Computed values

When NiPdMo2Si2 [F-43m, cubic] is calculated with r2SCAN meta-GGA, the net moment is 0.42 μB per atom. We ran M06-2X on SnFeLaBaO6 [Pc, monoclinic] (spins ferromagnetic) and found that its net moment is 0.50 μB per atom. When CoFe3Ni4 [P4/mmm] (+1.5% shear strain between [100] and [001]) is calculated with AM05, the net moment is 1.48 μB per atom. When rutile VO2 [P42/mnm] (+3% uniaxial strain along [110], other dimensions held) is calculated with r2SCAN meta-GGA, the net moment is 0.33 μB per atom. We ran WC on FeCSi [C2/m, monoclinic] (spins ferromagnetic) and found that its net moment is 0.17 μB per atom. When CuMn4Hf5 [P4/mmm, tetragonal] is calculated with N12, the net moment is 0.14 μB per atom. When antiperovskite Co3FeN (-1.2% uniaxial strain along [110]) is calculated with DFT (PBEsol), the net moment is 1.46 μB per atom. We ran DFT (PBEsol) on NiPd [Cmcm, orthorhombic] (spins alternating (100) planes) and found that its net moment is 0.00 μB per atom. When Al3Pd2U [P6/mmm, hexagonal] is calculated with LDA+SOC (remark: not the ground state), the net moment is 0.23 μB per atom. We ran SOGGA11-X on TlCrF6 [R-3] (+1.5% biaxial strain in the (0001) plane) and found that its net moment is 0.38 μB per atom. We ran r²SCANh on MgCdCoAs2O8 [P1] (+1.6% biaxial strain in the (001) plane, other dimensions held) and found that its net moment is 0.23 μB per atom. When CuCoAgIr [P3m1, trigonal] (on the lattice of IrRhCoCu) is calculated with DFT-LDA, the net moment is 0.38 μB per atom. We ran PBEsol+SOC on RuFe2Cr [I4/mmm, tetragonal] (remark: doubtful) and found that its net moment is 0.31 μB per atom. When Fe2Ba3GeO9 [P-3m1, trigonal] is calculated with DFT (PBEsol), the net moment is 0.53 μB per atom. When Cu4AgCo3 [Pmm2, orthorhombic] is calculated with DFT-LDA, the net moment is 0.53 μB per atom. When MnAl [P4/mmm] (-2.25% uniaxial strain along [001], other dimensions held) is calculated with DFT-LDA, the net moment is 0.99 μB per atom. When SnCo3Y3 [Cmcm, orthorhombic] is calculated with AM05, the net moment is 0.13 μB per atom. We ran optPBE-vdW on YCrFeCoC [Pmmm] (-4.5% biaxial strain in the (001) plane) and found that its net moment is 0.25 μB per atom. We ran r2SCAN meta-GGA on VTa3O8 [I-42m, tetragonal] and found that its net moment is 0.33 μB per atom. When Pt2CoSc3 [P4/mmm, tetragonal] (+1.5% biaxial strain in the (001) plane) is calculated with OFR2 (remark: doubtful), the net moment is 0.14 μB per atom. When NiPt5Co4 [P4/mmm, tetragonal] (at 1.5 GPa) is calculated with DFT-LDA, the net moment is 0.97 μB per atom. We ran r2SCAN meta-GGA on InMn5 [Cmmm, orthorhombic] (remark: doubtful: it relaxed to a cell whose proportions differ from the given one's by over 8%) and found that its net moment is 3.10 μB per atom. We ran DFT (PBEsol) on AuAgNi6 [P4/mmm, tetragonal] (spins ferromagnetic) and found that its net moment is 0.40 μB per atom. We ran DFT (PBEsol) on MgFe2Pd9 [I4/mmm] (I4/mmm order with 56% unlike pairs) and found that its net moment is 0.69 μB per atom.